According to r2SCAN, Ir2 Sn5 Zn3 (P4/mmm) (remark: the magnetic order is undecided) has a net magnetic moment μ of 0.03 μ_B/atom. According to r²SCAN+rVV10, PrScCdH7 (C2/m) (no spin) (remark: 4f levels left out) has a computed electronic band gap of 0.00 eV. At the r2SCAN level, In2N (P-3m1) shows a mass per unit volume of 7.00 g/cm3, an E_coh of 2.85 eV per atom and a density of states at the Fermi level of 0.429 per eV per atom. At the r2SCAN level, Fe4 Ni3 Pt1 Si16 (P4/mmm) shows a volume of 13.1 A^3/atom.